Formula; Symmetry; Case; Method; CQ(⁷³Ge) [MHz]; Atomic spin population (Voronoi partitioning) [electrons]
rutile GeO2; P42/mnm; Sc on Ge's site, charge 0, spin 1/2, about Cs symmetry, nucleus: Ge with 6 O at 1.83 to 1.97 Å, 1.97 Å from the atom with the most spin; r2SCAN on HSE06 geometries; 13.5; -0.007